Simulation summary

At the PBEsol ΔSCF on r²SCAN+rVV10 geometries level, a surface Ru atom (bonded to 6 Al and 4 Ru, and to 2 Cl of the adsorbate; 0.2 Å above the adsorbate-free surface's top heavy atom) beside reacted MoCl5 (split into Cl4Mo (on Al and Ru) and Cl (on Al and Ru)) on bare, unpassivated (110) RuAl (coverage 1.00 per nm²) (remark: its lab check passed, but had no case like this; its calibration, in a metal, may not carry over; other products may be lower) shows an E_B(Ru 3d5/2) (E_F = 0, calibrated to one experimental line) of 278.81 eV.